Calculated properties

Crystal; System; Method; d(Ge–O_ligand) [Å]; Minimum Ge–OH bond distance [Å]; d_max(Ge–OH) [Å]
neutral complex [Ge(H₃SiO₄)(OH)₃] in water; "tetrahedral, singlet, ligand bound by 1 O, protonated at O ×3; ligand, in any protonation state: silicate"; B3LYP-D4/C-PCM with no outer waters; 1.760; 1.767; 1.774